Simulation summary

With r²SCAN+D3(BJ), we obtain for C₁₀H₁₄MgN₄O₈ (P1̄, No. 2) ((001)-plane biaxial strain: +1.5%) a theoretical band gap of 3.5 eV.

With optB88-vdW, we obtain for C10H6O6 (C2/c) (at 6 GPa) a hole eff. mass (directional harmonic avg.) of 1.508 m₀.

With r²SCAN+rVV10, we obtain for elemental chlorine (Pbca, No. 61) (8 GPa) a hole eff. mass (directional harmonic avg.) of 1.362 m₀.

Calculations on CoHgC₄N₄Se₄ (I4̄, No. 82) ((001)-plane biaxial strain: -1.6%) with r2SCAN meta-GGA (remark: doubtful: it relaxed to a cell whose proportions differ from the given one's by over 8%) yield a hole eff. mass (directional harmonic avg.) of 2.281 m₀, a largest on-site spin moment of 2.475 Bohr magnetons, an E_strained − E_unstrained of 0.620 meV/atom and an average in-plane stress (tensile positive) of -0.280 GPa.

Calculations on Nb₄TiN₅ (C2/m, No. 12) (12 GPa) with SCAN yield a theoretical band gap of 0.0 eV.

Calculations on ordered Si₁.₅Ge₀.₅C (Cmc2₁, No. 36) with GLLB-SC yield an electron effective mass of 0.32 m₀.

With SevenNet-0+D3(BJ) (machine-learned potential), we obtain for C₄H₂₀Cl₆Ir₂O₆ (P1̄, No. 2) ((001) in-plane biaxial strain of +1.6%, no out-of-plane cell relaxation) an E_strained − E_unstrained of 0.774 meV/atom and an average in-plane stress (tensile positive) of 0.648 GPa.

With HSEsol, we obtain for ordered K₀.₅Na₀.₅Sr₀.₅Ca₀.₅I₃ (R3, No. 146) (+1% uniaxial strain parallel to [112̄0]) a theoretical band gap of 4.9 eV.